First-principles data

compound; space group; system; functional; remark; DFT-RPBE CH3 adsorption energy [eV]
Pt3Ta4Te6S8; P-3; (0001) facet; RPBE; -; 0.62
Pt3Pr3Sb4; I-43d; (110) facet; RPBE; -; 0.83
AlZnCu4; Amm2; slab: large; RPBE; +1.18 eV on another face; 0.85
Pd2Co4CuTe12; C2/m; (001) facet; RPBE; -; 0.90